First-principles data

## Li$_{2}$Sn$_{5}$(100) surface (P4/mbm), 15.2 Å thin film
WC results
density of states within about 0.2 eV of the Fermi level: 0.345 states/eV per atom